DFT results

surface reaction CH3CH2C(O)CHCHCCHCH* + O* ⟶ CH3CH2C(O)CCHCCHCH* + OH* on the Mo(110) slab by r2SCAN+rVV10//rev-vdW-DF2 (remark: the same calculation in rev-vdW-DF2 missed its lab check) -> ETS − EIS, with the reactants adsorbed separately as the initial state 1.46 eV
polar orthorhombic (Pca21) HfO2 with Gd on 6.25% of the cation sites and Nb on 6.25% of the cation sites, stress-free, one quasi-random Hf28Gd2Nb2O64 cell, single domain, axis 1 the long one and 3 along the polarization as counted from fluorite by DFT-HSE06 (remark: not checked against measurements) -> stiffness tensor element c44 94 GPa, stiffness tensor element c55 84 GPa, stiffness tensor element c66 126 GPa